When NaNi₂GeO₆ [C2/m, monoclinic] (compare: mixture) is calculated with GGA-PBE, the bandgap (GGA-PBE) is 0.00 eV.
When K₃LiIrO₄ [C2/m, monoclinic] is calculated with r2SCAN meta-GGA, the net magnetic moment μ is 0.00 Bohr magnetons per atom.
We ran r2SCAN meta-GGA on BaLa₂ThO₆ [P3̄m1, trigonal] and found that its formation enthalpy is -3.66 eV atom⁻¹.
We ran r2SCAN+D4 on AlSbO₃ [R3̄, rhombohedral] and found that its exfoliation energy is 13.4 meV Å⁻², its depth of the highest occupied state below the vacuum level in an isolated layer is 5.63 eV, its total magnetic moment per area of an isolated single layer is 0 μB per nm², its calculated ΔE (lowest direct gap − fundamental gap, free-standing 1L) is 0.45 eV and its calculated bulk-to-monolayer band-gap widening is 1.24 eV.